At the PBEsol level, monoclinic CoPd2NiGe4 (space group Pm) shows a formation energy from the elements of -0.4 eV atom⁻¹.
At the optB88-vdW level, monoclinic SbTaBr8 (space group P2/m) shows a formation energy from the elements of -1.1 eV atom⁻¹.
According to PBE, cubic NaIn5S8 (space group F-43m) (remark: doubtful: it includes the strain energy of another functional's geometry) has a formation energy from the elements of -0.6 eV atom⁻¹.
At the r2SCAN+rVV10 level, orthorhombic ordered Ge0.5Si0.5O2 (space group P2_12_12) (remark: doubtful: it includes the strain energy of another functional's geometry) shows a formation energy from the elements of -2.4 eV atom⁻¹.
According to PBEsol, monoclinic PdCrO2 (space group C2/m) has a formation energy from the elements of -1.4 eV atom⁻¹.
At the PET-OMat-S (machine-learned potential) level, trigonal TaWSe4 (space group P-3m1) (remark: doubtful: it includes the strain energy of another functional's geometry) shows a formation energy from the elements of -0.6 eV atom⁻¹.
In the lab, AgZn (β-brass (B2), Pm-3m) shows a formation enthalpy of -6.27 kJ/mol (298 K). According to MACE-MPA-0 (machine-learned potential), hexagonal AgZn (space group P-6m2) has a formation energy from the elements of 0.0 eV atom⁻¹.
At the PBE level, orthorhombic AsSbSeTe2 (space group Imm2) shows a formation energy from the elements of 0.1 eV atom⁻¹.
According to PBE, rhombohedral PbFe2HfO6 (space group R32) (remark: not the ground state) has a formation energy from the elements of -1.6 eV atom⁻¹.
At the vdW-DF level, cubic HgTaO3 (space group Pm-3m) shows a formation energy from the elements of -2.2 eV atom⁻¹.
According to revTPSS, orthorhombic ordered Hf0.25Zr0.25Ti0.5S2 (space group Cmm2) (remark: doubtful: it includes the strain energy of another functional's geometry) has a formation energy from the elements of -1.3 eV atom⁻¹.
According to LDA, TiSiC2 (space group P3m1) (remark: doubtful: it includes the strain energy of another functional's geometry) has a formation energy from the elements of -0.1 eV atom⁻¹.